DFT results

When K2PdO2 (Immm) is calculated with PBEsol, with HSE06's band energies (remark: not converged), the best-axis electron mobility from a full-matrix-element calculation is 3 cm2/V·s.
We ran PBEsol, with HSE06's band energies on AgHgCdAlS4 (I-4) (carriers: electrons) and found that its best-axis electron mobility from a full-matrix-element calculation is 290 cm2/V·s, its μ_e ⊥ c (tetragonal, trigonal or hexagonal) is 270 cm2/V·s, its mobility of electrons along the unique axis c of a uniaxial crystal is 290 cm2/V·s, its weighted electron mobility μ(m*_DOS/m_e)^(3/2) is 24 cm2/V·s, its electron momentum relaxation time is 33 fs and its magnitude of the Seebeck coefficient at an electron concentration of 10¹⁸ cm⁻³ in that model is 260 μV K⁻¹.
We ran PBEsol, with HSE06's band energies on ferroelectric LiNbO3 (R3c) (remark: not converged) and found that its best-axis electron mobility from a full-matrix-element calculation is 8 cm2/V·s and its c-axis electron mobility is 8 cm2/V·s.